First-principles data

Q: What does MACE-MPA-0 (machine-learned potential) give for AlCuNi2 (I4/mmm, no. 139)?
A: The incompressibility is 164 GPa.

Task: estimate the EAM (force field) result for Ni4Au2CuAg2 (C2/m).
Answer: incompressibility 123 GPa

Q: What does HSE06 give for AlGa2N3Zr6 (C2/m, no. 12)?
A: The incompressibility is 152 GPa.

Q: What does r2SCAN give for As3Cd2SbSi2 (C2, no. 5)?
A: The incompressibility is 63 GPa.

Task: estimate the LDA result for KRbLiHgF6 (F-43m).
Answer: incompressibility 62 GPa

Task: estimate the rVV10 result for Mn3Te8V (R-3m, no. 166).
Answer: incompressibility 33 GPa

Task: estimate the rVV10 result for aluminum selenide (Cmc2_1, no. 36).
Answer: incompressibility 38 GPa

Q: What does r2SCAN+D3(BJ) give for InSiS3 (P-31m)?
A: The incompressibility is 37 GPa.

Q: What does PET-OMAD-S (machine-learned potential) give for Lu5ScAl2N (I4mm)?
A: The incompressibility is 73 GPa.

Q: What does r2SCAN give for FeIrTi2 (P4/mmm, no. 123)?
A: The incompressibility is 191 GPa.

Q: What does MACE-MPA-0 (machine-learned potential) give for OPRhY (P4/nmm, no. 129)?
A: The incompressibility is 115 GPa.

Task: estimate the PBEsol result for AlAs5B2Ga2 (R3m, no. 160).
Answer: incompressibility 86 GPa

Q: What does r2SCAN give for BiO8SiSrV (P3, no. 143) (remark: doubtful: the cell is unstable against strain in DFT)?
A: The incompressibility is 52 GPa.

Q: What does PET-OMat-S (machine-learned potential) give for Cu3AgCd2Si2Te8 (C2)?
A: The incompressibility is 45 GPa.

Q: What does MACE-MPA-0 (machine-learned potential) give for InGa3N2Sb2 (Cm)?
A: The incompressibility is 59 GPa.

Task: estimate the PET-MAD-S 1.6+D3(BJ) (machine-learned potential) result for Cu2LaS2Te2Y (Pc, no. 7).
Answer: incompressibility 67 GPa

Q: What does PBEsol give for Al2NiRu2 (I4mm, no. 107)?
A: The incompressibility is 217 GPa.

Task: estimate the PBEsol result for Ta2WCo9 (P-3m1).
Answer: incompressibility 286 GPa

Task: estimate the rVV10 result for PtSe4Te (P-1, no. 2).
Answer: incompressibility 38 GPa

Q: What does PBEsol+D3 give for BCl2CsO3Zn2 (R32, no. 155)?
A: The incompressibility is 37 GPa.

Q: What does HSE06 give for Na2LaSbS4 (P2/m)?
A: The incompressibility is 43 GPa.

Task: estimate the MACE-MPA-0 (machine-learned potential) result for Ba5CaO6 (C2/m, no. 12).
Answer: incompressibility 67 GPa

Task: estimate the PBEsol result for CdPb2SnTe4 (P2/m, no. 10).
Answer: incompressibility 48 GPa

Task: estimate the Stillinger-Weber (force field) result for Hg2Zn3Te5 (R3m).
Answer: incompressibility 49 GPa